Sc3In2N5 (C2/m) was studied in PET-OMat-S+D3(BJ) (machine-learned potential), where its polycrystalline shear modulus in the Voigt-Reuss-Hill approximation equals 119.6 GPa and its Hill-averaged Young's modulus equals 295.6 GPa.